## AcCdIn intermetallic (P6$_3$mc, hexagonal)
r²SCAN+rVV10 results
magnetic moment per atom: 0.00 μ_B/atom

## samarium bismuth oxide Sm$_8$Bi$_3$O$_9$ (I$\bar{4}$m2, tetragonal)
r²SCAN+rVV10 results
heat of formation: -3.09 eV/atom

## TiSn3O8 (Pc)
r2SCAN meta-GGA results
density ρ: 6.28 g/cc
energy above the lowest-energy combination of other phases: 18 meV/atom
cohesive energy: 5.31 eV/atom

## Dy$_5$Se$_6$S (C2/m, monoclinic)
r²SCAN+rVV10 results
density ρ: 7.30 g/cc
energy above the lowest-energy combination of other phases: 2 meV/atom
density of states at the Fermi level: 0.11 per eV per atom

## Si$_2$BAsO$_8$ (P$\bar{4}$, tetragonal)
r2SCAN meta-GGA results
remark: without LO-TO splitting
top zone-centre optical mode: 1123 cm⁻¹

## ScRh(BO$_3$)$_2$ (01$\bar{1}$2) surface (R$\bar{3}$, rhombohedral)
r2SCAN meta-GGA results
surface energy: 1.44 J/m^2

## magnesium nickel palladium antimonide MgNiPdSb (P4/nmm, tetragonal)
r2SCAN meta-GGA results
magnetic moment per atom: 0.00 μ_B/atom

## biphenyl (C$_{12}$H$_{10}$)
HSE06+D3 results
calculated band-gap energy: 4.18 eV

## NaSrCaGeN$_3$ (1 1 $\bar{1}$) surface (C2/c, monoclinic)
r2SCAN meta-GGA results
surface energy: 0.86 J/m^2

## Te2Se4 (P-1), (010) surface
r²SCAN+rVV10 results
surface energy: 0.19 J/m^2

## O1-NiO$_2$
HSE06, on the structure from r²SCAN+rVV10, of the electrons alone, at long wavelengths results
Δn (HSE06): 1.570
refractive index n (HSE06): 2.998

## manganese aluminum niobium oxide MnAlNbO$_5$ (P$\bar{1}$, triclinic)
r²SCAN+U results
density ρ: 4.21 g/cc
energy above the lowest-energy combination of other phases: 76 meV/atom

## Cu2Te (P-3m1)
r²SCAN+D4 results
spin polarization of the current (negative for minority spin): 0.00 %
rms group velocity of electrons at the Fermi energy: 7.88 10⁵ m/s
a-axis plasma frequency: 6.14 eV
plasma energy along the b direction: 6.14 eV
plasma energy along the c direction: 6.62 eV
smallest principal plasma frequency: 6.14 eV

## yttrium magnesium oxide YMgO (Cmce, orthorhombic)
r²SCAN, at 300 K with vibrations results
V(300 K) from r2SCAN with phonon contributions: 21.31 Å³/atom

## Pb2GeTa4O13 (P21), (211) surface
r2SCAN meta-GGA results
surface energy: 1.01 J/m^2

## InBP$_2$ (I$\bar{4}$2d, tetragonal), temperature: 300, bands: hse06, carriers: holes, doping: 19
AMSET without the carriers' screening of phonons (r²SCAN's bands fitted to HSE06's, with spin-orbit coupling) results
Seebeck coefficient calculated with AMSET at 300 K and a hole concentration of 10¹⁹ cm⁻³: 279 μV K⁻¹

## lithium scandium silver boride Li$_2$ScAg$_{11}$B$_4$ (P$\bar{3}$m1, trigonal), (0001) facet
r2SCAN meta-GGA results
surface energy: 0.59 J/m^2

## potassium iron platinum oxide KFePtO$_4$ (Pnma, orthorhombic)
r²SCAN+U results
magnetic moment per atom: 0.00 μ_B/atom

## zinc beryllium sulfide ZnBeS$_2$ (P$\bar{4}$m2, tetragonal)
r2SCAN meta-GGA results
density ρ: 3.40 g/cc
energy above the lowest-energy combination of other phases: 32 meV/atom
cohesive energy: 3.86 eV/atom

## scandium boride ScB (Cmcm, orthorhombic)
r²SCAN+rVV10 results
average volume per atom: 13.3 Å³/atom

## beryllium hydride BeH$_2$ (Ibam, orthorhombic)
HSE06+D3 results
heat of formation: 0.02 eV/atom
measured: BeH2 (phase not stated): formation enthalpy -4.6 kcal/mol (298.15 K)

## lanthanum tantalum oxide LaTa$_3$O$_6$ (P6$_3$/mcm, hexagonal)
HSE06, of the electrons alone, at long wavelengths results
birefringence: 0.862
index of refraction: 2.689

## AlSi$_2$C$_2$N (R3m, rhombohedral), temperature: 300
r2SCAN meta-GGA results
maximum directional lattice thermal conductivity at 300 K from the Boltzmann transport equation with r2SCAN: 318.01 W/(m K)
κ$_L$ (avg., isotopically pure, 300 K, r2SCAN-BTE): 297.85 W/(m K)
τ$_{4ph}$⁻¹/τ$_{tot}$⁻¹ for heat-carrying modes (r2SCAN-BTE, T = 300 K): 1.3 %
phonon mean free path at 50% cumulative lattice thermal conductivity at 300 K (BTE, r2SCAN): 454.9 nm
κ$_L$ along a at 300 K (BTE, r2SCAN): 318.01 W/(m K)
r2SCAN lattice thermal conductivity κ$_L$ in the b direction at 300 K from the phonon Boltzmann equation: 318.01 W/(m K)

## tin antimonide Sn$_5$Sb$_6$ (R$\bar{3}$m, rhombohedral)
DFT (PBEsol) results
electrical resistivity of a square nanowire 8 nm wide at 300 K: 32.6 μΩ cm

## Zn$_2$GaAl$_2$ intermetallic (I4/mmm, tetragonal)
vdW-DF-cx results
average volume per atom: 15.9 Å³/atom

## LaYZnGaGeAsO2 (R3m)
r2SCAN meta-GGA results
heat of formation: -1.89 eV/atom

## silver iridium sulfide Ag$_3$Ir$_5$S$_9$ (P31m, trigonal)
HSE06 hybrid DFT results
calculated band-gap energy: 1.55 eV

## ordered Cs$_{0.5}$Rb$_{1.5}$SeHI (R$\bar{3}$m, rhombohedral)
r²SCAN+rVV10 results
orientation-averaged dn/dp: 49.91 10⁻³ per GPa
max. stress optical coefficient (SOC): 31.83 per TPa
maximum acousto-optical figure of merit n⁶p²/(ρv³) for longitudinal sound waves: 68.20 10⁻¹⁵ s³/kg
Brillouin figure (n⁷p²/ρv)_max: 349.4 10⁻⁹ m² s/kg

## InSb-IV (Cmcm, orthorhombic)
Ziman's formula (on r²SCAN's electron-phonon coupling, with PBEsol's spin-orbit correction) results
phonon-limited TCR at 300 K (r2SCAN, including any SOC correction): 0.340 % per K

## mercury beryllium telluride HgBe$_4$Te$_5$ (P$\bar{4}$m2, tetragonal), temperature: 300
Boltzmann equation in PET-MAD, on a structure that the potential relaxed and DFT didn't results
average lattice thermal conductivity at 300 K from the Boltzmann transport equation with a machine-learned potential: 4.63 W/(m K)
isotropic average of κ$_l$ at 300 K in the absence of isotopic disorder (MLFF-based Boltzmann transport calculation): 5.20 W/(m K)
mean frequency-normalised phonon linewidth at 300 K from MLIP-based Boltzmann transport: 1.69 %
MLIP-BTE fraction of phonon thermal conductivity arising from intermode tunneling at 300 K: 3.83 %
4ph share of the total scattering rate of heat-carrying phonons at 300 K (phonon BTE with an ML potential): 11.4 %
cutoff MFP giving half of the total lattice thermal conductivity at 300 K by the BTE with a machine-learned force field: 27.1 nm

## NaBaCdBi intermetallic (F$\bar{4}$3m, cubic)
HSE06 hybrid DFT results
calculated E$_g$^dir: 0.66 eV

## NaBaTa$_2$O$_5$N (P4mm, tetragonal)
r2SCAN meta-GGA results
heat of formation: -2.73 eV/atom